Q: What does r²SCAN give for tetragonal Pr2MgSi2 in P4/mbm?
A: The phonon-limited resistivity at 300 K is 51.4 μΩ cm.

Task: estimate the r2SCAN+rVV10 result for MgCd2ZnTe4 in I-42m (no spin).
Answer: volume 32.6 Å³ per atom

Q: What does r2SCAN+rVV10 give for the (111) orthorhombic caesium tungstate surface in Pnma?
A: The surface energy is 0.34 J/m².

Task: estimate the r2SCAN+rVV10 result for orthorhombic Cu2CdGeTe2S2 in Fmm2.
Answer: bulk modulus 64 GPa

Task: estimate the r²SCAN result for a neutral Sc vacancy in LiSc3Ru2 in P4/mmm.
Answer: change of the net moment by a vacancy 0.00 μB

Task: estimate the DD-RSH-CAM with spin-orbit coupling result for Lu2ZrO5 in Cmcm.
Answer: theoretical band gap 7.35 eV

Q: What does r²SCAN give for a N interstitial (N_i) in tetragonal GdZrCu4Si4 in P4/mmm?
A: The binding energy of one added N atom is 0.12 eV, the volume that one added N atom takes up is 8.0 Å³ and the change of the cell's net moment with one N atom added is 0.00 μB.

Q: What does HSE give for triclinic KBi4Cu3W8O32 in P-1?
A: The theoretical band gap with spin-orbit coupling is 1.83 eV, the density is 7.68 g/cm³ and the energy above competing phases is 42 meV/atom.

Q: What does HSE06+D3 give for rhombohedral InAsSe3 in R3m?
A: The theoretical band gap is 0.93 eV.

Q: What does HSE06, as a correction to r2SCAN+rVV10 give for the (100) surface of CsYZnTe3 in Cmcm (atoms: as cut) (remark: a learned potential puts a cut that couldn't be used 0.06 J/m² lower)?
A: The ionisation energy by HSE06 is 4.58 eV and the electron affinity by HSE06 is 2.60 eV.

Task: estimate the the study of a defect (r2SCAN, against HSE06's band edges) result for Ca substituting for Bi (Ca_Bi) in ferroelectric strontium bismuth tantalum oxide.
Answer: defect's formation energy in mid-gap, under the growth that favours it 0.64 eV

Task: estimate the r²SCAN result for tetragonal Nb54O in P4/mmm (ISPIN = 1).
Answer: density 8.52 g/cm³, cohesive energy 6.44 eV/atom and states at Fermi level 1.322 per eV per atom

Task: estimate the r²SCAN result for Heusler Ni2MnGe in Fm-3m.
Answer: density 8.48 g/cm³, energy above competing phases 27 meV/atom, cohesive energy 4.38 eV/atom and states at Fermi level 0.52 per eV per atom

Task: estimate the r²SCAN result for the (110) cubic Y3Ni6Ga2 surface in Im-3m (ISPIN = 1).
Answer: surface energy 1.47 J/m²

Q: What does G0W0 with spin-orbit coupling give for triclinic Ca8Nb7O20(PO6)(O2)3 in P1?
A: The theoretical band gap is 5.31 eV.

Task: estimate the the study of doping limits (r2SCAN, against HSE06's band edges) result for AgCuS in Pnma.
Answer: n-type doping limit below the conduction-band bottom 0.58 eV and p-type doping limit above the valence-band top -0.28 eV

Task: estimate the derived from a search for surface states (r2SCAN) result for sinoite (disilicon dinitride oxide).
Answer: share of the crystal's semilocal gap that the face keeps 78 %

Task: estimate the r²SCAN result for monoclinic BaTiN2 in P21/c.
Answer: theoretical band gap 1.97 eV

Q: What does G0W0 with the Bethe-Salpeter equation (from r2SCAN) give for monoclinic Hf3SnO8 in P2?
A: The energy of the lowest direct exciton by G0W0 and the Bethe-Salpeter equation is 5.58 eV and the theoretical binding energy of the exciton that the optical gap counts is 0.61 eV.

Task: estimate the a hydrogen-like model (on r2SCAN's band mass) result for Al substituting for Zn (Al_Zn) in chalcopyrite ZnGeSb2 in I-42d (remark: a hydrogen-like estimate).
Answer: defect's donor level by HSE06, below the conduction-band bottom 0.00 eV and defect's deepest level by HSE06, from the nearer band edge 0.00 eV

Task: estimate the r²SCAN result for the (11-1) monoclinic Ti11O14 surface in C2/m.
Answer: surface energy 1.22 J/m²

Task: estimate the r2SCAN+U+rVV10 result for the (112) orthorhombic NiSc4O8 surface in Cmmm (ISPIN = 1).
Answer: ionization energy 5.74 eV

Q: What does r²SCAN give for ScHf3N4 in Pm-3m?
A: The shear modulus is 184 GPa and the Young's modulus is 449 GPa.

Task: estimate the r²SCAN result for tetragonal FeCoAl2 in P4/mmm.
Answer: magnetic moment 0.21 μB per atom